Computed values

With DFT-r2SCAN, we obtain for cobalt monoarsenide (CoAs) [Cmc21, orthorhombic] (remark: doubtful: it includes the strain energy of another functional's geometry) a ΔH_f of -0.20 eV atom⁻¹. When CoAs (Pnma) is measured, the formation enthalpy is -56.9 kJ/mol.